Q: What does r²SCAN+D3(BJ)-ATM give for the (11-20) surface of MgPt2Zn2Ga2 (R-3m) (6.5 Å film) (remark: doubtful: it includes the strain energy of another functional's geometry)?
A: The surface energy is 1.31 J/m2.

Q: What does GGA-PBEsol give for the (100) surface of Fe2TlSe2 (I4/mmm) (5.4 Å film)?
A: The surface energy is 0.74 J/m2.

Task: estimate the DFT-LDA result for a neutral Mg monovacancy (V_Mg) (next to 3 S and 1 Se) in Mg3Zn4S2Se5 (R3m) (42-atom cell).
Answer: theoretical widest gap near the Fermi level 1.386 eV and theoretical gap between filled and empty levels 0.000 eV

Q: What does PET-OMat-S (machine-learned potential) give for a CoPt4Ni(1 1 0) slab (P4/mmm) (3.8 Å film)?
A: The surface energy is 2.07 J/m2.